Simulation summary

an added chlorine atom in amorphous Ru80P20 (in one cell, at the highest saddle of the easiest endless path, with nearby atoms Ru 2.18, Ru 2.22, Ru 2.23, Ru 2.28, Ru 2.54, Ru 2.71 Å away, without zero-point energy) was studied in r2SCAN meta-GGA (remark: not checked against measurements; for H in metallic glasses such barriers are mostly above the measured ones; a learned potential made the glass), where its energy barrier to permeation per permeating atom measured from gas-phase Cl2 equals 4.46 eV and its diffusion activation energy equals 2.40 eV. Within r2SCAN meta-GGA, an extra Cl atom in amorphous Ta4N (in one cell, at the highest saddle of the easiest endless path, with nearby atoms Ta 2.47, Ta 2.47, Ta 2.49, Ta 2.51, Ta 2.62, Ta 2.98 Å away, without zero-point energy) (remark: not checked against measurements; for H in metallic glasses such barriers are mostly above the measured ones; a learned potential made the glass) is found to have an energy barrier to permeation per permeating atom measured from gas-phase Cl2 of 2.29 eV. an added oxygen atom in amorphous Ti47N33O20 (single supercell, highest TS on the easiest percolation path, d(Ti) = 1.79, 2.11, 2.13 Å, w/o ZPE) was studied in PBEsol on rescaled r2SCAN geometries (remark: not checked against measurements; exchange with the host's own atoms wasn't searched, and may be easier; for H in metallic glasses such barriers are mostly above the measured ones; a learned potential made the glass), where its activation energy for permeation per atom relative to triplet O2 gas equals -1.66 eV and its diffusion activation energy equals 2.98 eV. Within RPBE on rescaled r2SCAN geometries, an added boron atom in amorphous Ti60Ni40 (in one cell, at the highest saddle of the easiest endless path, with nearby atoms Ni 1.96, Ni 2.10, Ti 2.18, Ti 2.26, Ti 2.28, Ti 2.44, Ti 2.51 Å away, without zero-point energy) (remark: not checked against measurements; a learned potential made the glass) is found to have an activation energy of permeation per atom, relative to α-rhombohedral B of 0.32 eV and a diffusion activation energy of 1.31 eV. an added nitrogen atom in amorphous Al60Ti40 (in one cell, at the highest saddle of the easiest endless path, with nearby atoms Al 1.83, Ti 1.94, Ti 2.01, Ti 2.14, Ti 2.17 Å away, without zero-point energy) was studied in RPBE on rescaled r2SCAN geometries (remark: not checked against measurements; for H in metallic glasses such barriers are mostly above the measured ones; a learned potential made the glass), where its energy barrier to permeation per permeating atom measured from gas-phase N2 equals -0.50 eV and its diffusion activation energy equals 1.81 eV. an added fluorine atom in amorphous Ir45Ta55 (single supercell, highest TS on the easiest percolation path, d(Ta) = 2.04, 2.09, 2.26 Å, w/o ZPE) was studied in r2SCAN meta-GGA (remark: not checked against measurements; for H in metallic glasses such barriers are mostly above the measured ones; a learned potential made the glass), where its energy barrier to permeation per permeating atom measured from gas-phase F2 equals -0.35 eV and its diffusion activation energy equals 2.71 eV.